Calculated properties

crystal  space group  system  theory  remark  result
ZnCdGa4O8  F-43m  -  PET-OMat-S (machine-learned potential)  -  speed of sound (shear waves, polycrystal) 3.183 km s⁻¹; Debye temperature from elastic constants 471.5 K
LiCu3TiTe4  P-43m  +4.5% (111) biaxial strain  HSEsol+SOC  -  average volume per atom 25.5 Å3/atom
MgAg2SiS4  I-4  -  PBEsol  -  mean long-wavelength refractive index 2.477
Y3CuAl3Sn2  P-62m  -  MS2  -  formation enthalpy -0.62 eV atom⁻¹
ZnGa2GeN4  Pm  at the lattice parameters of ZnAl2GeN4  r²SCAN  -  mean NN distance 1.867 Å; ⟨d_NN⟩ (Ga site, 4-fold coordination) 1.921 Å
Pt3Ag  I4/mmm  -  r²SCAN  -  volumetric mass density 18.40 g/cc; mean NN distance 2.804 Å; lattice parameter a 3.965 Å; c-axis lattice parameter 7.958 Å; ⟨d_NN⟩ (Pt site, 12-fold coordination) 2.807 Å
Al5Sb3Se3  Pmm2  -  HSEsol  -  computed minimum direct band gap 1.409 eV
HfTiOS  P-3m1  -  MACE-MPA-0 (machine-learned potential)  -  average volume per atom 13.6 Å3/atom
CoAl2Si  P6_3/mmc  -  r²SCAN  -  volumetric mass density 4.466 g/cc; mean NN distance 2.397 Å; lattice parameter a 4.002 Å; c-axis lattice parameter 7.557 Å; ⟨d_NN⟩ (Co site, 3-fold coordination) 2.311 Å
Nb3CoAl3Ga2  P-62m  -  PBEsol  -  average volume per atom 15.1 Å3/atom
Ba3NiO4  R-3c  -  r²SCAN  -  average volume per atom 18.4 Å3/atom
InBPSb  R3m  -1% axial strain in the [0001] direction  PBEsol on HSE06 bands with spin–orbit coupling  -  isotropic average of the electron mobility at room temperature 317.8 cm²/Vs; electron mobility parallel to the applied stress at room temperature 326.6 cm²/Vs; mean transverse electron mobility (⊥ to the loading axis, 300 K) 313.4 cm²/Vs; direction-averaged hole drift mobility at room temperature 1120 cm²/Vs; average hole mobility perpendicular to the stress at room temperature 1484 cm²/Vs
ordered Mg0.5Cd0.5PtO3  R3  -  MACE-MPA-0+D3(BJ) (machine-learned potential)  -  compression modulus 177 GPa
Li2NbBiO6  R-3  -  HSE06  -  computed band-gap energy 2.98 eV
calcium pyrovanadate  P-1  -1% (001) biaxial strain  r²SCAN  without LO-TO splitting  highest phonon wavenumber at q = 0 (without LO–TO splitting) 953 cm⁻¹
ordered AgBiS1.5Se0.5  C2  -  evGW0@r²SCAN  -  computed band-gap energy 1.13 eV